DFT results

the 180° domain wall on (010) in polar orthorhombic (Pca21) Hf0.806Ce0.194O2, with the tetragonal pattern kept and the polar layers in register, one random arrangement of 216 sites / r²SCAN+rVV10 (remark: not checked against measurements; a layer may have turned towards the monoclinic phase; the walls aren't all flat) / domain wall formation energy per unit area 186 mJ/m²
adsorbed SiH₃CH₃ on tetragonal WSi₂(112) (Si termination, 12.9 O/nm² preadsorbed), A = 1.24 nm² / rev-vdW-DF2 (remark: this method missed its lab check on clean surfaces; the surface itself rearranges; may include a further rebuilding of the surface; it binds differently on the clean surface) / ΔE_ads relative to the clean surface (positive = weaker adsorption) -0.27 eV
H interstitial defect in a low-density amorphous InGaZnO₄ network (5.53 g cm⁻³), 168-atom cell, configuration 7 / HISS + transition-state theory with r²SCAN prefactors (remark: a learned potential made the glass; the activation energy is too high, to judge by measurements) / common logarithm of the pre-exponential diffusion constant D₀ in cm² s⁻¹, charge state +1, 100 to 400 °C -0.6
hcp Ru(0001) / 4 atomic planes of bcc Nb(110) / hcp Ru(0001) junction, layers given from bottom to top, coincidence supercell of 11:9:11 surface cells, strain ≤ 0.2%, close-packed directions rotated by 5° then 5° from one crystal to the next / LAK + Landauer transport (remark: the same calculation in r2SCAN missed its lab check on sharp joins of pure metals; an idealized interface) / RA product 1.36 fΩ m² / mean reflection coefficient for electrons 69.7 % / ballistic Landauer conductance per unit area 0.5138 ×10¹⁵ S/m²